Simulation summary

Crystal & Functional & Result \\
\hline
Mo(110) (Im$\bar{3}$m) deposited on Li$_{3}$TaO$_{4}$(001) (C2/c) & r²SCAN+rVV10 & shortest distance across 2.21 Å; interface dipole 1.44 eV \\
Ti$_{3}$Al(10$\bar{1}$0) (P6$_{3}$/mmc) deposited on TaAs(001) (I4$_{1}$md) & r²SCAN+rVV10 & shortest distance across 2.50 Å; contact potential -0.68 eV \\
YB$_{4}$(001) (P4/mbm) deposited on Ca$_{4}$Sb$_{2}$O(001) (I4/mmm) & r²SCAN+rVV10 & shortest distance across 2.33 Å; interface dipole -0.99 eV \\
C(110) (Fd$\bar{3}$m) deposited on Sc$_{2}$Se$_{3}$(001) (Fddd) & r²SCAN+rVV10 & shortest distance across 2.01 Å \\
MnPt(110) (P4/mmm) deposited on AlP(110) (F$\bar{4}$3m) & r²SCAN+rVV10 & shortest distance across 2.33 Å; interface dipole -0.17 eV \\
YMg(100) (Pm$\bar{3}$m) deposited on MnS(100) (Fm$\bar{3}$m) & r²SCAN+rVV10 & shortest distance across 2.66 Å; interface dipole -0.48 eV \\
Ag(111) (Fm$\bar{3}$m) deposited on Ca$_{3}$VN$_{3}$(010) (Cmcm) & r²SCAN+rVV10 & shortest distance across 2.44 Å; interface dipole 2.22 eV \\
Au(111) (Fm$\bar{3}$m) deposited on BaB$_{2}$Se$_{6}$(001) (Cmce) & r²SCAN+rVV10 & shortest distance across 2.66 Å; interface dipole 0.67 eV \\
BiTi$_{8}$O$_{7}$(010) (Cmmm) deposited on SrCuAs(10$\bar{1}$2) (P6$_{3}$/mmc) & r²SCAN+rVV10 & shortest distance across 2.65 Å; interface dipole 0.03 eV \\
Os(10$\bar{1}$0) (P6$_{3}$/mmc) deposited on CaWO$_{4}$(101) (I4$_{1}$/a) & r²SCAN+rVV10 & shortest distance across 2.10 Å; interface dipole 1.97 eV \\
Zr$_{2}$InN(0001) (P6$_{3}$/mmc) deposited on SrWO$_{4}$(101) (I4$_{1}$/a) & r²SCAN+rVV10 & shortest distance across 2.09 Å; interface dipole 2.36 eV \\
Bi$_{2}$Ir$_{2}$O$_{7}$(100) (Fd$\bar{3}$m) deposited on Cr$_{2}$O$_{3}$(01$\bar{1}$2) (R$\bar{3}$c) & r²SCAN+rVV10 & shortest distance across 1.92 Å; interface dipole 0.32 eV \\
ThP(100) (Fm$\bar{3}$m) deposited on Rb$_{2}$S$_{3}$(100) (Cmc2$_{1}$) & r²SCAN+rVV10 & shortest distance across 2.52 Å; interface dipole -0.87 eV \\
PdTe(10$\bar{1}$1) (P6$_{3}$/mmc) deposited on TeO$_{3}$(12$\bar{3}$2) (R$\bar{3}$c) & r²SCAN+rVV10 & shortest distance across 1.94 Å; interface dipole -0.77 eV \\
Pt$_{2}$Si$_{3}$(0001) (P6$_{3}$/mmc) deposited on ScAlN$_{2}$(010) (Pmc2$_{1}$) [wurtzite (10-10)] & r²SCAN+rVV10 & shortest distance across 1.77 Å; interface dipole 2.74 eV \\
TmTl(111) (Pm$\bar{3}$m) deposited on Pr$_{2}$O$_{2}$Se(0001) (P$\bar{3}$m1) & r²SCAN+rVV10 & shortest distance across 2.03 Å; interface dipole 0.54 eV \\
TiSi$_{2}$(010) (Cmcm) deposited on BP(110) (F$\bar{4}$3m) & r²SCAN+rVV10 & shortest distance across 2.14 Å; interface dipole -1.41 eV \\
MnAs(10$\bar{1}$0) (P6$_{3}$/mmc) deposited on MgO(100) (Fm$\bar{3}$m) & r²SCAN+rVV10 & shortest distance across 2.92 Å; interface dipole 0.42 eV \\
P63/mcm Zr5Ge3(0001) on C2/m As2Te3(001) & r²SCAN+rVV10 & shortest distance across 2.62 Å; interface dipole -1.41 eV \\
R-3m PtTe(0001) on F-43m BAs(111)B & r²SCAN+rVV10 & shortest distance across 2.12 Å; interface dipole -0.10 eV \\
MnGa(110) (P4/mmm) deposited on LaOF(101) (P4/nmm) & r²SCAN+rVV10 & shortest distance across 1.92 Å; interface dipole 1.20 eV \\
R-3c LaCuO3(01-12) on C2/m As2Te3(001) & r²SCAN+rVV10 & shortest distance across 1.73 Å; interface dipole 1.57 eV \\
Fm-3m NiSi2(110) on C2/c Y2SiO5(20-1) & r²SCAN+rVV10 & shortest distance across 1.67 Å; interface dipole 1.52 eV \\
Pt$_{2}$Si(101) (I4/mmm) deposited on AlF$_{3}$(01$\bar{1}$2) (R$\bar{3}$c) & r²SCAN+rVV10 & shortest distance across 2.52 Å; interface dipole -0.03 eV \\
R-3m TlSbTe2(0001) on Fd-3m Si(111) & r²SCAN+rVV10 & shortest distance across 2.57 Å \\
Co$_{2}$FeSi(110) (Fm$\bar{3}$m) deposited on AlSb(110) (F$\bar{4}$3m) & r²SCAN+rVV10 & shortest distance across 2.38 Å; interface dipole 0.78 eV \\
Y$_{2}$C(0001) (R$\bar{3}$m) deposited on GeTe(111) (Fm$\bar{3}$m) & r²SCAN+rVV10 & shortest distance across 2.98 Å; interface dipole -0.43 eV \\
VIr$_{3}$(111) (Pm$\bar{3}$m) deposited on Al$_{2}$O$_{3}$(01$\bar{1}$2) (R$\bar{3}$c) & r²SCAN+rVV10 & shortest distance across 2.00 Å; interface dipole 1.25 eV \\
Cmcm ZrSi(010) on Cmme Pb2OClF(010) & r²SCAN+rVV10 & shortest distance across 2.40 Å; interface dipole 0.28 eV \\
Pm-3m RuAl(110) on P21 Te2O5(001) & r²SCAN+rVV10 & shortest distance across 1.82 Å; interface dipole -0.74 eV \\
P4/mmm SrNb4O6(001) on C2/c Li3TaO4(001) & r²SCAN+rVV10 & shortest distance across 2.09 Å; interface dipole -0.52 eV \\
Os(10$\bar{1}$0) (P6$_{3}$/mmc) deposited on NbBO$_{4}$(110) (I4$_{1}$/amd) & r²SCAN+rVV10 & shortest distance across 2.05 Å; interface dipole -1.28 eV \\